r2SCAN gives Al3Co2 [#164] a frequency of the lowest Γ-point optical mode (negative values denote imaginary frequencies) of 207.7 cm-1.

PET-OMat-S (machine-learned potential) gives AgY2Mg [#225] a frequency of the lowest Γ-point optical mode (negative values denote imaginary frequencies) of 71.11 cm-1.

PET-OMat-S (machine-learned potential) predicts that Zn4S2SeTe [#160] has a frequency of the lowest Γ-point optical mode (negative values denote imaginary frequencies) of -58.83 cm-1.

PET-OMAD-S+D3(BJ) (machine-learned potential) predicts that C10H10Cl2HgN6O2 [#2] (at 4.5 gigapascals) has a frequency of the lowest Γ-point optical mode (negative values denote imaginary frequencies) of 24.26 cm-1.

PBEsol gives Zn3S2Se [P63mc] (at 4 GPa) a frequency of the lowest Γ-point optical mode (negative values denote imaginary frequencies) of 35.78 cm-1, a mean electronic dielectric constant ε_∞ of 6.384 and a long-wavelength refractive index n_∞ averaged over polarisation directions of 2.527.

PET-OMat-S (machine-learned potential) predicts that Ti2CoNiGe2 [Pmc21] has a frequency of the lowest Γ-point optical mode (negative values denote imaginary frequencies) of 96.32 cm-1.

rVV10 predicts that C12H11Cl3CoN6 [#2] (at 2 gigapascals) has a frequency of the lowest Γ-point optical mode (negative values denote imaginary frequencies) of 23.32 cm-1.

MACE-MPA-0 (machine-learned potential) gives Cu3Ni4 [#139] a frequency of the lowest Γ-point optical mode (negative values denote imaginary frequencies) of 80.68 cm-1.